Formula, System, Functional, Remark, Result
(101) surface of α-cristobalite SiO2 with a single-silanol density of 4.9 nm⁻², "surface O atom (bonded to Si, and to Sn of the adsorbate; 0.4 Å below the adsorbate-free surface's top heavy atom) beside the adsorbed product of the step O-Sn(NMe2)3* + O3 → O-Sn(NMe2)2(NMeCH2-OOOH)* (earlier: Sn(NMe2)4 binds at O-H and loses NMe2 as HNMe2), adsorbate coverage of 0.61 per nm²", PBEsol ΔSCF on r²SCAN+rVV10 geometries, "its lab check passed, but had no case like this; the product may have lower forms", "core-level O 1s binding energy (from the vacuum level of the adsorbate-free surface, calibrated to one measured line) 536.96 eV; core-level O 1s binding-energy shift (relative to the substrate's own line) -0.99 eV"
amorphous HfO2 with 6.7 OH groups/nm², surface O atom (bonded to 3 Hf; 3.4 Å below the surface's top heavy atom; one of 6 alike), r²SCAN ΔSCF on r²SCAN+rVV10 geometries, "its lab check passed, but had no case like this; one small patch, and a learned potential made the glass", "core-level O 1s binding energy (from the vacuum level, calibrated to one measured line) 534.43 eV; core-level O 1s binding-energy shift (relative to the substrate's own line) 0.08 eV; initial-state part of the O 1s shift (relative to the substrate's own line) -0.01 eV; final-state (screening) part of the O 1s shift (relative to the substrate's own line) 0.09 eV"
amorphous Al2O3 with 7.2 OH groups/nm², surface O atom (bonded to H and 2 Al; 2.4 Å below the surface's top heavy atom; one of 3 alike), PBEsol ΔSCF on r²SCAN+rVV10 geometries, "one small patch, and a learned potential made the glass; the surface is metastable, as it has a lower form", "core-level O 1s binding energy (from the vacuum level, calibrated to one measured line) 537.48 eV; core-level O 1s binding-energy shift (relative to the substrate's own line) 1.44 eV"